Calculated properties

compound	symmetry	case	method	remark	result
AlAu	Pnma	iron atom occupying a gold lattice site (FeAu), 6.25% Fe-doped	r2SCAN	-	lattice constant a 6.184 Å; lattice constant b 3.480 Å; lattice constant c 6.316 Å; mean distance from the doped site to its 10 nearest neighbours 2.736 Å; change in volume per atom -1.485 %
AlCoMn2	F-43m	gallium atom occupying a cobalt lattice site (GaCo), 1 out of 8	r2SCAN	doubtful: the run may have ended in a false, metastable or unconverged electronic or spin state	lattice constant a 5.985 Å; mean distance from the doped site to its 8 nearest neighbours 2.695 Å; change in volume per atom 3.935 %